cluster of 6 Au atoms on Si(111) with each top Si atom bonded to one CH3, lowest-energy structure found, unreacted with the surface
functional: PBEsol
remark: the same calculation in r2SCAN+rVV10 missed its lab check
energy per metal atom referenced to the bulk phase of the metal: 1.43 eV
energy released per atom on forming the adsorbed cluster from free gas-phase atoms (positive if exothermic): 2.31 eV
energy to split into supported clusters of 4 and 2 atoms: 2.36 eV
energy to split into supported clusters of 3 and 3 atoms: 3.78 eV

Au_6 cluster on the bare TiN(111) surface with Ti as the outermost layer, lowest-energy structure found, unreacted with the surface
functional: RPBE
remark: the same calculation in r2SCAN+rVV10 missed its lab check; a larger cell may hold a lower, longer shape; the slab's magnetism may be an artefact
energy per metal atom referenced to the bulk phase of the metal: -1.07 eV
energy released per atom on forming the adsorbed cluster from free gas-phase atoms (positive if exothermic): 3.52 eV
energy to split into supported clusters of 4 and 2 atoms: -0.31 eV
energy to split into supported clusters of 3 and 3 atoms: -0.19 eV